Calculated properties

[LAK on r²SCAN geometries] amorphous 3:1:1 indium-gallium-zinc oxide, O atom (bonded to 1 In and 2 Zn at 1.89 to 2.02 Å), quenched, defect-free, sample ID 3 (remark: such values missed their lab check; a learned potential made the glass): quadrupole coupling C_Q of ¹⁷O = 4.66 MHz
[PBEsol at r²SCAN's lattice] bixbyite In2O3, O_{i}–O_{i} pair, charge 0, C1 symmetry, local vibrational mode: the highest of 2, mainly a stretch of O-O (remark: its lab check passed, but had no case like this): harmonic wavenumber = 915 cm-1
[r²SCAN] a-InGaZnO4 (low density, 5.24 g/cc), In atom (neighbours O at 2.05, 2.08, 2.08 and 2.21 Å; nearest metal Ga at 3.08 Å; 2.44 Å from the defect) at an O vacancy (charge +1; the missing O was bonded to 2 In and 1 Ga; nearest metals Ga at 1.8 Å, In at 2.3 Å, In at 2.4 Å, Ga at 3.2 Å and In at 3.4 Å) (remark: not checked against measurements; a learned potential made the glass; this method's Ga and In couplings were 30 to 70% too small in two measured radicals; the isotropic part lacks core polarization; this form is never the stable one in HSE06): isotropic ¹¹⁵In hyperfine coupling = 145 MHz, principal ¹¹⁵In hyperfine value (smallest in size) = 139 MHz, principal ¹¹⁵In hyperfine value (middle in size) = 139 MHz, principal ¹¹⁵In hyperfine value (largest in size) = 156 MHz
[ωB97X-D3(BJ)] TS of the ligand exchange SiCl4(g) + Al(C2H5)3(g) → SiCl3CH2CH3(g) + Al(C2H5)2Cl(g), on the singlet potential energy surface: Al-Cl distance (forming bond) = 2.35 Å, Al-Cl Mayer bond order (forming bond) = 0.48
[HSE06] near-interfacial H_i defect in an a-Hf0.5Zr0.5O2/a-SiO2 stack, 1.3 Å from interface 1 in a-SiO2, bonded to 1 O for q = +1 and to 1 Si for q = -1 (remark: one site in one model; shallow levels aren't counted; its depth differs with its charge): stable charge with the Fermi level at the VBM of amorphous Hf0.5Zr0.5O2 = 1 e, stable charge with the Fermi level at the CBM of amorphous Hf0.5Zr0.5O2 = -1 e
[r²SCAN] cubic BAs, As_{B}–H_{i} pair, minimum-energy configuration at every charge state (remark: not checked against measurements): transition level above valence band (0/-1) = 1.31 eV, pressure coefficient of the transition level's height above the valence band (0/-1) = 1 meV/GPa, pressure coefficient of the transition level's depth below the conduction band (0/-1) = -8 meV/GPa
[rev-vdW-DF2 on r²SCAN+rVV10 geometries] amorphous La2Si2O7, reaction Si-O + H2O → Si-OH + H-O of one molecule with one Si-O bond, at one 1.64 Å bond picked as typical, with the attacked Si bonded to 4 O, and the leaving O to 1 Si and 2 La at angles of 95° and 118° to the bond (remark: barely checked against measurements; a learned potential made the glass; other bonds change too; probably about 0.2 eV too low, to judge by coupled cluster on molecules; the search is unsure in glasses with a metal; the highest of 3 saddles; includes the molecule's move from another atom, where it may react more easily; a higher saddle may lie on the way): activation barrier (from the molecule's lowest state beside the bond) = 1.34 eV
[r²SCAN-D4//PBE0-D3(BJ)] gas-phase reaction Zn(OiPr)2 → Zn(OH)(OiPr) + propene (remark: not checked against measurements): reaction enthalpy at 298 K = 63.8 kJ/mol